DFT results

1. Ca₂Ag₁₅In₂ (R3̄m): r²SCAN DOS at EF 0.36 per eV per atom
2. Ag₅(AsO₄)Se (P4/nmm): r²SCAN electron occupation of the 2p subshell per oxygen atom 5.0, centroid of the occupied O 2p PDOS (E_VBM = 0) -3.95 eV, electron occupation of the 4p subshell per selenium atom 4.7, centroid of the occupied Se 4p PDOS (E_VBM = 0) -3.14 eV
3. K₂TcO₂F₄ (C2/m): r²SCAN enthalpy of formation -2.43 eV atom⁻¹
4. Y₂Sc₅Ni₂ (Cmce): r²SCAN mean Bader atomic volume of yttrium 29.8 Å^3, mean Bader atomic volume of scandium 19.4 Å^3, mean Bader atomic volume of nickel 24.9 Å^3